{"compound": "Ti2O3", "space_group": "Immm", "method": "r2SCAN+U", "elastic constant (C44) [GPa]": 41.7, "elastic constant (C55) [GPa]": 141, "elastic constant (C66) [GPa]": 88.5}
{"compound": "CaMg2In8 intermetallic", "space_group": "No. 12", "method": "DFT (r2SCAN)", "mean Bader basin volume (Ca) [Å³]": 14.9, "mean Bader basin volume (Mg) [Å³]": 8.7, "mean Bader basin volume (In) [Å³]": 30.3}
{"compound": "MnCoRhZn intermetallic", "space_group": "No. 216", "method": "DFT (r2SCAN)", "permittivity at 633 nm (ε1)": 1.4, "permittivity at 633 nm (ε2)": 28}
{"compound": "SrPd4Pt2 intermetallic", "space_group": "No. 139", "method": "DFT (r2SCAN)", "interband ε2 (0.5 eV)": 76, "interband ε2 (0.75 eV)": 34, "interband ε2 (1 eV)": 28, "interband ε2 (1.25 eV)": 26, "interband ε2 (1.5 eV)": 22, "interband ε2 (2 eV)": 16}
{"compound": "BaCaPd2 intermetallic", "space_group": "No. 38", "method": "DFT (r2SCAN)", "colour CIELAB (L*)": 72, "colour CIELAB (a*)": -1, "colour CIELAB (b*)": 1, "colour CIELAB (C*)": 1}
{"compound": "ThPb3 intermetallic", "space_group": "No. 221", "method": "DFT (r2SCAN)", "unscreened plasma energy of free electrons [eV]": 6.66, "plasmonic quality −ε1/ε2 at 633 nm": 0.47, "sunlight absorbed by an opaque piece [%]": 29, "daylight through a 10 nm film [%]": 17, "mean interband ε2 from 800 to 2500 nm": 29}
{"compound": "SrFeGa3 intermetallic", "space_group": "No. 221", "method": "DFT (r2SCAN)", "elastic constant (C11) [GPa]": 183, "elastic constant (C12) [GPa]": 8.0, "elastic constant (C44) [GPa]": 17.2}
{"compound": "lanthanum ruthenium zinc carbide LaRu2Zn2C", "space_group": "No. 123", "method": "DFT (r2SCAN)", "remark": "metallic, and in good metals electrons carry most of the heat", "bulk over shear modulus": 1.73, "longitudinal sound speed [km/s]": 5.73, "transverse sound speed [km/s]": 3.27, "mean sound speed [km/s]": 3.64, "Debye temperature [K]": 432, "minimum lattice thermal conductivity [W/(m K)]": 1.1}